First-principles data

Crystal	System	Theory	Remark	(+2/+1) charge transition level above the Ge VBM [eV]
a regular Ge-Ge bond with added O near the interface of nitrided GeO2 on Ge(001)	1.1 Å into the Ge from interface 2	hybrid DFT (HSE06)	one site in one model; a metastable level; its rebonding leaves an atom further out short of a bond; this method missed its lab check	0.33